formula  space group  method  result
Cu8SeO3  F-43m  PBEsol  n_e − n_o 0.000
monoclinic InAlSe3  Cc  HSE06  calculated band-gap energy 2.2 eV